Computed values

Task: estimate the ωB97X-D3(BJ) result for gaseous RuF3(NH2) (name: amidotrifluororuthenium) (remark: a ground state's spin is unsure).
Answer: shortest centre–ligand Ru–F bond distance 1.850 Å, maximum Ru–F distance (central atom to ligand) 1.878 Å, distance between Ru and N 1.915 Å, θ_min(F–Ru–F) 92 deg, maximum F-Ru-F angle 175 deg and F-Ru-N bond angle (min.) 88 deg

Task: estimate the ωB97X-D3(BJ) result for gaseous RuF6⁺ (quartet, cation of: ruthenium hexafluoride) (remark: a ground state's spin is unsure; the ion may have a lower form).
Answer: shortest centre–ligand Ru–F bond distance 1.729 Å, maximum Ru–F distance (central atom to ligand) 2.670 Å, θ_min(F–Ru–F) 67 deg and maximum F-Ru-F angle 179 deg

Q: What does ωB97X-D3(BJ) give for gaseous RuF3 (name: ruthenium trifluoride)?
A: The shortest centre–ligand Ru–F bond distance is 1.843 Å, the maximum Ru–F distance (central atom to ligand) is 1.856 Å, the θ_min(F–Ru–F) is 99 deg and the maximum F-Ru-F angle is 162 deg.